- a-InGaZnO (In:Ga:Zn = 1:1:4), O atom (bonded to 1 In, 1 Ga and 1 Zn; 3.11 Å from the defect) at interstitial H (charge -1; as H on metal; nearest metals Zn at 1.6 Å, Zn at 1.7 Å, Ga at 3.0 Å, Ga at 3.1 Å and Zn at 3.6 Å): HSE06 on r2SCAN geometries (remark: such values missed their lab check; a learned potential made the glass; usually not the lowest form at this charge) quadrupole coupling C_Q of ¹⁷O 5.91 MHz
- Si(100)-(2×1):H surface (initially one H per dimer atom) with HCl added at a coverage of 5.1 nm⁻², recoil ejection of Cl from the surface, outermost Cl coordinated to 1 Si of the surface, kicked straight out along the normal, lateral cell area 1.18 nm², 0 K: r2SCAN molecular dynamics (remark: not checked against measurements) outward kinetic energy left to the Cl3Si once it has escaped (estimated after a recoil of 4.585 eV) 0.01 eV, outward kinetic energy left to the Cl3Si once it has escaped (estimated after a recoil of 4.787 eV) 0.19 eV, outward kinetic energy left to the Cl3Si once it has escaped (estimated after a recoil of 5.218 eV) 0.44 eV, outward kinetic energy left to the Cl3Si once it has escaped (estimated after a recoil of 6.199 eV) 0.63 eV
- Zn substituting for Ru at the Σ3 (111)[1-10] symmetric tilt grain boundary in CsCl-type RuAl, GB solute coverage = 1.62 atoms nm⁻²: LAK + Landauer transport (remark: the same calculation in r2SCAN missed its lab check on pure metals' clean boundaries; may not be converged) specific resistance added to the clean boundary's 0.58 fΩ m², specific resistance 2.11 fΩ m², mean electron reflection probability 74.5 %, Landauer conductance per area 0.3536 ×10¹⁵ S/m²
- a shorted capacitor of wurtzite Al0.67Sc0.33N (0001) between W(110) electrodes, 8 cation planes thick, ordered alloy with zigzag chains of the rarer cation, bcc W strained to fit the film, abrupt single-domain model, with 1/3 N removed for each outermost cation at its top interface, polarized away from the top interface, planes counted from the interface that the polarization points away from: r2SCAN+rVV10 (remark: not checked against measurements) mean cation Bader charge in cation plane 7 2.22 e, mean cation Bader charge in cation plane 8 2.08 e
- hydroxylated wurtzite ZnO(10-10), with 3.0 terminal OH, 3.0 bridging OH and 3.0 H2O per nm² of surface, C atom (in C2H6In; bonded to 3 H and In; one of 2 alike) of the adsorbed product of the step O-H* + InMe3 → O-InMe2* + CH4, 0.75 nm⁻² coverage: r2SCAN+rVV10 (remark: the product may have lower forms) bond length C-H 1.09 Å, bond length C-In 2.14 Å, height above the adsorbate-free surface's top heavy atom 2.1 Å
- isolated slab with 6 metal-atom layers built from bulk ferroelectric Pca21 ZrO2 in the (100) orientation, polar axis along c, 1×2 supercell, clean surfaces, 2 Sc substituting for Zr in the outermost cation layer, 1 O vacancy, both per 51 Å² supercell: LDA on r2SCAN+rVV10 geometries (remark: not checked against measurements; the doped film is only metastable) solution energy (taking up bixbyite Sc2O3 and giving off monoclinic ZrO2) -0.139 eV per Sc, change on doping in the vacuum-level step (face near the dopants minus far face) -0.27 eV
- Pb2ZrTiO6 (R3m), Ni on Ti's site, in the growth that favours it most, with chemical potentials relative to the elements of -1.31 eV for Ni and -8.05 eV for Ti: r2SCAN with HSE06 band edges (remark: not checked against measurements) formation energy with Fermi level at valence band top (charge +2) 1.21 eV, formation energy with Fermi level at valence band top (charge +1) 1.76 eV, formation energy with Fermi level at valence band top (charge 0) 1.63 eV, formation energy with Fermi level at valence band top (charge -1) 2.68 eV, formation energy with Fermi level at valence band top (charge -2) 3.78 eV, formation energy with Fermi level at valence band top (charge -3) 7.93 eV
- amorphous HfO2 with 6.7 OH per nm², C atom (in C8H24N4Ta; bonded to 3 H and N; one of 8 alike) of the adsorbed product of the step O-H* + Ta(NMe2)5 → O-Ta(NMe2)4* + HNMe2, coverage 0.84 per nm²: PBEsol ΔSCF on r2SCAN+rVV10 geometries (remark: its lab check passed, but had no case like this; one small patch, and a learned potential made the glass; the product may have lower forms) core-level C 1s binding energy (from the vacuum level of the adsorbate-free surface, calibrated to one measured line) 290.35 eV
- ScF3(100) (5-fold-coordinated site), reaction Sc(THF)* + THF(g) → Sc(THF)2* at a top Sc atom (originally bonded to 5 F), 1.62 nm^2 surface supercell: HSE06-D3(BJ)//r2SCAN+rVV10 (remark: not checked against measurements; a state may be metastable; includes a rearrangement of the surface) reaction energy of the ligand's uptake 0.23 eV
- amorphous oxide of Ga and Zn in the atomic ratio 1:5, Zn atom (bonded to 4 O; 3.48 Å from the defect) (the lower in coupling of 2 such) at an O vacancy with one H 2.8 Å away (charge -1; as H on metal; the missing O was bonded to 1 Ga and 2 Zn; the metals nearest to the vacant site are Zn at 1.5 Å, Ga at 1.6 Å, Zn at 1.9 Å, Zn at 3.2 Å and Zn at 3.5 Å): HSE06 on r2SCAN geometries (remark: such values missed their lab check; a learned potential made the glass; metals trap two of the electrons, and in HSE06 such forms are almost never as stable as charge +1) quadrupole coupling C_Q of ⁶⁷Zn 6.6 MHz
- Be (P63/mmc), in tension along [10-10], other stresses relaxed: DFT-r2SCAN shortest Be-Be distance (among the unstrained crystal's neighbours, at the highest stress) 2.24 Å, longest Be-Be distance (among the unstrained crystal's neighbours, at the highest stress) 2.61 Å
- wurtzite AlN, zirconium–calcium defect pair (ZrAl–CaAl), lowest-energy configuration for each charge state: DFT-r2SCAN (remark: its two charges lie on unlike sites or axes; not checked against measurements) transition level above valence band (+1/0) 0.22 eV, pressure coefficient of the transition level's height above the valence band (+1/0) 3 meV/GPa, pressure coefficient of the transition level's depth below the conduction band (+1/0) 39 meV/GPa
- 4H-SiC, oxygen–nitrogen defect pair (OC–NC), C h site and C k site, spin polarization 1 μB at q=0, 0 μB at q=-1, metastable atomic arrangement at q=0: DFT-HSE06 (remark: one charge is never the lowest (negative U); it has rearranged away from the named sites; from an extrapolated curve; such values missed their lab check) relaxation energy (charge -1, from the geometry of charge 0) 0.96 eV
- HfF4(100) with a single HfF4 unit added, reaction Hf(HCOO)2* + 2 F* → HfF2(HCOO)2(g) at the added Hf atom (originally bonded to 6 F), 1.52 nm^2 surface supercell: rev-vdW-DF2//r2SCAN+rVV10 (remark: not checked against measurements) desorption energy of the etch product 2.64 eV
- alpha-quartz SiO2 (P3221), oxygen divacancy (VO–VO), total magnetic moment 1 μB for q = +1 and 0 μB for q = 0, metastable configuration at q = +1: DFT-HSE06 (remark: one charge is never the lowest (negative U); such energies were too low in their lab check) vertical emission energy if radiative (electron capture at charge +1) 4.00 eV, vertical photoionization energy (electron release from charge 0) 7.74 eV, vertical emission energy if radiative (hole capture at charge 0) 0.09 eV, vertical photoionization energy (hole release from charge +1) 3.82 eV
- diffusion of the Ti vacancy along the Σ3 (111)[1-10] symmetric tilt grain boundary in rock-salt TiN: DFT-PBEsol (remark: not checked against measurements) segregation energy from the same defect in bulk TiN (negative if bound) 0.07 eV
- a-InGaZnO (In:Ga:Zn = 3:2:1), O atom (of those within 4 Å) whose 1s level changes most at an O vacancy holding one H (charge +1): DFT-r2SCAN (remark: such values missed their lab check; a learned potential made the glass; some sites include a lasting rearrangement of the glass) size of the quadrupole coupling C_Q of ¹⁷O (mean over 25 sites) 3.50 MHz, size of the quadrupole coupling C_Q of ¹⁷O (lowest of 25 sites) 0.93 MHz, size of the quadrupole coupling C_Q of ¹⁷O (highest of 25 sites) 5.80 MHz, scatter (1σ) of the size of the quadrupole coupling C_Q of ¹⁷O (over 25 sites) 1.41 MHz, size of the quadrupole coupling C_Q of ¹⁷O (mean over the 3 sites where it's bonded to 3 Ga) 5.22 MHz, size of the quadrupole coupling C_Q of ¹⁷O (mean over the 4 sites where it's bonded to 2 In and 2 Ga) 2.90 MHz
- m-ZrO2, yttrium–germanium defect pair (YZr–GeZr), charge -1, atom: Ge with 6 O at 1.85 to 2.11 Å, part of the defect: HSE06 ΔSCF on r2SCAN geometries (remark: such values missed their lab check) core-level Ge 2p binding-energy shift (relative to Ge on Zr's site at charge 0) -0.24 eV
- gaseous ZnH(OMe), name: hydrido(methoxo)zinc: binary-encounter-Bethe (BEB) theory on G0W0 levels//ωB97X-D3(BJ) (remark: not checked against measurements) total electron-impact ionization cross section at 70 eV 8.15 Å², total electron-impact ionization cross section at 100 eV 8.26 Å², total electron-impact ionization cross section at 200 eV 7.18 Å², total electron-impact ionization cross section at 500 eV 4.69 Å², total electron-impact ionization cross section at 1000 eV 3.01 Å²
- rhombohedral LaAlO3 (R-3c), gold in an interstitial position (Au(i)): G0W0@r2SCAN + r2SCAN relaxation energies (remark: a lower state may be missing; spin-orbit coupling matters here, and is left out; less sure for a partly filled d or f shell; r2SCAN misplaces the host's 4f levels; an unsure finite-size correction; a charge may not be stable; the host's gap may be too narrow; not converged with the cell's size; not checked against measurements) transition level above valence band (+3/+2) 1.92 eV
- adsorbed NH3 on a molybdenum (321) surface already covered with 1.2 ethylbenzene molecules per square nanometer, 1.67 nm² cell, PhEt: ethylbenzene: rev-vdW-DF2 shortest bond from adsorbate N to surface Mo 2.29 Å, longest N-H bond length within the adsorbate 1.03 Å
- RhSi (P213), B20 structure, in shear on (001) along [110], other stresses relaxed: DFT-r2SCAN strain normal to the plane (at 1.4% shear strain) 0.0 %, strain normal to the plane (at 3.5% shear strain) 0.1 %, strain normal to the plane (at 7% shear strain) 0.3 %, strain normal to the plane (at 10.5% shear strain) 0.8 %, strain normal to the plane (at 14% shear strain) 1.4 %, strain normal to the plane (at 17.5% shear strain) 2.2 %
- the reaction 2 AlH3(N(CH3)3)(g) + WO2Cl2(g) → W(s) + 2 AlCl(g) + 4/3 N(CH3)3(g) + 2 CO(g) + 6 H2(g) + 1/3 N2(g): r2SCAN+rVV10//rev-vdW-DF2 (remark: this method missed its lab check, putting depositions too far uphill) electronic reaction energy 6.99 eV, reaction free energy with each gas at 1 bar (200 °C) 0.58 eV, reaction free energy with each gas at 1 bar (300 °C) -0.56 eV, reaction free energy with each gas at 1 bar (400 °C) -1.71 eV
- a-InGaZnO (In:Ga:Zn = 2:1:2), In atom (with a share of the trapped electrons; neighbours O at 2.11, 2.13, 2.14 and 2.39 Å; nearest metal Ga at 3.00 Å; 1.9 Å from the defect) at an O vacancy (charge 0; the missing O was bonded to 2 In and 2 Ga; nearest metals In at 1.9 Å, Ga at 2.1 Å, Ga at 2.2 Å, In at 2.4 Å and Zn at 2.9 Å): r2SCAN ΔSCF (remark: not checked against measurements; a learned potential made the glass; it may ionize in a larger cell) core-level In 3d binding-energy shift (relative to its element's mean in the defect-free film) -0.90 eV
- InGaZnO4 glass, reaction In-O + HCl → In-Cl + H-O of one molecule with one In-O bond, typical In–O bond of 2.15 Å, with 5 O around the attacked In and 1 Ga, 1 Zn and 2 In on the leaving O, at angles of 105°, 106° and 120° to the bond: rev-vdW-DF2 on r2SCAN+rVV10 geometries (remark: the same calculation in r2SCAN+rVV10 missed its lab check on reaction energies; a learned potential made the glass; other bonds change too; the search is unsure in glasses with a metal; the molecule falls apart with no barrier) reaction energy (from the free gas and the empty glass, negative if favourable) 1.19 eV
- adsorbate-free InAs(110), reaction Sb(CH3)3(g) → Sb(CH3)2* + CH3* (dissociative adsorption; Sb(CH3)2 goes to the As atom and CH3 to the In atom) at two bonded surface atoms (bare In and bare As), periodic surface cell, 1.57 nm²: HSE06-D3(BJ)//r2SCAN+rVV10 (remark: r2SCAN+rVV10 missed its lab check on barriers; a higher saddle may lie on the way) activation barrier (from the adsorbed state) 2.08 eV, transition-state energy (relative to the separated reactants) 0.79 eV, reverse barrier 2.14 eV
- a-InGaZnO (In:Ga:Zn = 2:1:3), In atom (with a share of the trapped electrons; neighbours O at 2.20, 2.22, 2.23 and 2.48 Å; nearest metal Ga at 2.67 Å; 2.86 Å from the defect) at interstitial H (charge -1; as a hydroxyl; nearest metals In at 2.5 Å, In at 2.5 Å, Zn at 2.9 Å, In at 2.9 Å and Zn at 3.0 Å): LAK on r2SCAN geometries (remark: such values missed their lab check, which had only other elements; a learned potential made the glass; metals trap two of the electrons, and in HSE06 such forms are almost never as stable as charge +1; includes a lasting rearrangement of the glass) quadrupole coupling C_Q of ¹¹⁵In 279 MHz, field-gradient asymmetry η 0.35
- AlH(CH3)2(ads) → Al(CH3)2(ads) + H(ads) on acac-precovered (2.4 nm⁻²) Al/Ni-terminated NiAl(110), 1.64 nm² cell, acac: acetylacetonate: harmonic transition-state theory on RPBE//rev-vdW-DF2 (remark: the layer rearranges into a lower form than its reference) log10 of the backward rate constant in s⁻¹ (300 °C, per site at unit coverages) 8.6
- gaseous Cu(nacnac)(NCMe), name: (acetonitrile)(N,N'-dimethyl-2,4-pentanediiminato)copper: binary-encounter-Bethe (BEB) theory on G0W0 levels//ωB97X-D3(BJ) (remark: not checked against measurements) peak total electron-impact ionization cross section 34.2 Å², electron energy at the peak of the ionization cross section 81 eV
- surface reaction AlClI2* → AlClI* + I* over θ-CuAl2(101) (Al/Cu termination): r2SCAN+rVV10//rev-vdW-DF2 (remark: this method puts whole depositions too far uphill) reaction energy (each species adsorbed separately) -0.15 eV
- bare Cu(111), band of the C-O stretch of CO bonded to Mo (the higher in wavenumber of 2 such; one mode per cell) at the reacting site after the step Mo(CO)6 → Mo(CO)5* + CO*, 0.9 nm² cell: DFT-PBEsol (remark: the product may have lower forms) mean length of the stretching bonds 1.154 Å
- a-InGaZnO (In:Ga:Zn = 1:4:1), In atom (neighbours O at 2.03, 2.09, 2.14, 2.24 and 2.46 Å; nearest metal Ga at 3.19 Å; 2.17 Å from the defect) at an O vacancy with one H 2.3 Å away (charge 0; as H on metal; the missing O was bonded to 1 In and 2 Ga; the metals nearest to the vacant site are Ga at 1.7 Å, Ga at 2.0 Å, In at 2.2 Å, Zn at 3.1 Å and Ga at 3.2 Å): HSE06 on r2SCAN geometries (remark: not checked against measurements; a learned potential made the glass; this method's Ga and In couplings were 30 to 70% too small in two measured radicals; the isotropic part lacks core polarization; this form is never the stable one in HSE06) isotropic ¹¹⁵In hyperfine coupling 210 MHz, principal ¹¹⁵In hyperfine value (smallest in size) 201 MHz, principal ¹¹⁵In hyperfine value (middle in size) 202 MHz, principal ¹¹⁵In hyperfine value (largest in size) 227 MHz